Q: What does r²SCAN+rVV10 give for one HF molecule in densified amorphous SiO2 (remark: not checked against measurements; the glass is a bond-switching model; in some cells a lower path may be missing)?
A: The median permeation barrier over 5 cells (highest point on the lowest-barrier path through the glass, relative to the free gas) is 0.55 eV, the activation energy for permeation with ZPE correction (peak of the most favourable route through the glass, measured from the free gas, median across 5 cells) is 0.64 eV, the median Ea for diffusion (highest transition state on the easiest route through the glass vs. the most stable site, n = 5 cells) is 1.03 eV and the ZPE-corrected Ea for diffusion (energy maximum on the lowest-barrier route through the amorphous solid, relative to the deepest site, median of 5 cells) is 1.05 eV.